According to HSE, CaV4S8 (Cm) has a theoretical band gap of 0.89 eV. At the r²SCAN level, Y2Fe3Ge5 (Ibam) shows an electrons per atom (filled shells, Y 4d) of 2.2, a band centre from the Fermi level (filled shells, Y 4d) of -2.95 eV, an electrons per atom (filled shells, Fe 3d) of 6.9, a band centre from the Fermi level (filled shells, Fe 3d) of -2.27 eV, an electrons per atom (filled shells, Ge 4s) of 1.4 and a band centre from the Fermi level (filled shells, Ge 4s) of -9.14 eV. According to r²SCAN, Ce2Rh3Be (R-3m) has a mean Bader basin volume (Ce) of 18.2 Å³, a mean Bader basin volume (Rh) of 20.4 Å³ and a mean Bader basin volume (Be) of 3.7 Å³. At the r²SCAN level, HfZr2Au4Sn4 (I-42m) shows a mean Bader charge (Hf) of 1.80 e, a mean Bader charge (Zr) of 1.70 e, a mean Bader charge (Au) of -1.50 e and a mean Bader charge (Sn) of 0.20 e. At the r²SCAN level, Sc3Zn2Ga (P-3m1) shows a states at the Fermi level per eV per atom of its element (Sc 3d) of 1.21, a states at the Fermi level per eV per atom of its element (Zn 3d) of 0.022, a states at the Fermi level per eV per atom of its element (Ga 4s) of 0.012 and a states at the Fermi level per eV per atom of its element (Ga 4p) of 0.20. According to r²SCAN, Fe3Rh4In (P4/mmm) has a plasma frequency of 4.37 eV, a rms Fermi velocity of 4.07 ×10⁵ m/s, a resistivity times mean free path of 16.0 ×10⁻¹⁶ Ω m², a lowest plasma frequency of 4.34 eV, a highest plasma frequency of 4.45 eV and a resistivity times mean free path along best axis of 15.4 ×10⁻¹⁶ Ω m². At the r2SCAN+rVV10 level, Y6GeAs2Te3 (C2/m) shows a unscreened plasma energy of free electrons of 3.75 eV, a least unscreened plasma energy over polarisations of 3.18 eV, a lowest plasmon of 1.18 eV, a width of clear window above plasmon of 0.24 eV, a sunlight absorbed by an opaque piece of 63 % and a daylight through a 10 nm film of 48 %. At the r2SCAN+rVV10 level, Ba4HfS6 (R-3c) shows a formation energy of -2.35 eV per atom. At the r²SCAN level, Pt5GeP (P4/mmm) (remark: elastically unstable) shows an elastic constant (C11) of 285 GPa, an elastic constant (C12) of 237 GPa, an elastic constant (C13) of 158 GPa, an elastic constant (C33) of 300 GPa, an elastic constant (C44) of -2.3 GPa and an elastic constant (C66) of 126 GPa. According to r2SCAN+U, Ca2CoPoO6 (P21/c) has an electron effective mass of 0.75 electron masses. According to r2SCAN+rVV10 shifted to the HSE06 gap, AcBr2F (R3m) has a refractive index at long wavelengths of 1.83, an electronic permittivity of 3.35, a refractive index at 589 nm of 1.86, a birefringence at long wavelengths of 0.003, a birefringence at 589 nm of 0.003 and a Abbe number of 38. According to r2SCAN+U+rVV10, HgNi2I6 (P-31m) has an energy above hull of 31 meV/atom, a density of 6.17 g/cm³ and a formation energy with spin-orbit coupling of -0.255 eV/atom. At the r2SCAN+rVV10 level, Cs4AgAuAs2 (C2/m) shows an electron effective mass of 0.39 electron masses. At the r²SCAN level, NiZr6Cl15 (Im-3m) shows a mean Bader charge (Ni) of -2.17 e, a mean Bader charge (Zr) of 2.06 e and a mean Bader charge (Cl) of -0.68 e. According to r2SCAN+U+rVV10, NaFeCl4 (P212121) has a magnetic moment of 0.00 μB per atom. At the r2SCAN+U level, Eu2Mo2O7 (R-3m) shows a magnetisation of 1.31 T and a spin polarisation at Fermi level of 100 %. At the r²SCAN level, delta-TaN (Fm-3m) shows a plasma frequency of 10.62 eV, a rms Fermi velocity of 10.9 ×10⁵ m/s and a resistivity times mean free path of 4.91 ×10⁻¹⁶ Ω m². According to r²SCAN, ZrMoSi (Pmmn) has an interband ε2 (0.5 eV) of 65, an interband ε2 (0.75 eV) of 42, an interband ε2 (1 eV) of 32, an interband ε2 (1.25 eV) of 30, an interband ε2 (1.5 eV) of 30 and an interband ε2 (2 eV) of 23. At the r²SCAN level, LaPd2Zn (R-3m) shows a states at the Fermi level of 0.46 per eV per atom. According to r2SCAN+rVV10 shifted to the HSE06 gap, CsScUSe5 (Cmcm) has a theoretical onset above band gap of 0.15 eV, an onset of direct absorption at 10 per μm of 3.01 eV, a direct absorption at 589 nm of 0.044 per μm and an efficiency of an ideal solar cell 0.5 μm thick by direct absorption of 14.3 %. At the r2SCAN+rVV10 level, K2NaTaTe4 (I-42m) shows a quadrupole coupling size (Na) of 1.99 MHz, a highest NQR line (Na) of 0.996 MHz, a field gradient Vzz (Ta) of -2.44 ×10²¹ V/m², a field gradient's asymmetry (Ta) of 0.00, a quadrupole coupling size (Ta) of 187 MHz and a highest NQR line (Ta) of 40.0 MHz. According to HSE, CdIn2Se4 (I-42m) has a theoretical least direct gap of 1.66 eV, a theoretical band gap with spin-orbit coupling of 1.52 eV and a theoretical least direct gap with spin-orbit coupling of 1.52 eV. Experimentally, CdIn2Se4 (α, P-42m) has a band gap of 1.51 eV (300 K, indirect, absorption). Experimentally, CdIn2Se4 (β) has a smallest direct gap of 1.49 eV (300 K, absorption). According to r2SCAN+U, BaCrWO6 (C2) has an electron mass (at 16° from the normal to the bc plane) of 3.6 m_e, an electron mass (along b) of 12 m_e and an electron mass (at 16° from c) of 18 m_e. At the r²SCAN level, ScCo3As2 (C2/m) shows a mean Bader basin volume (Sc) of 10.8 Å³, a mean Bader basin volume (Co) of 12.0 Å³ and a mean Bader basin volume (As) of 17.2 Å³.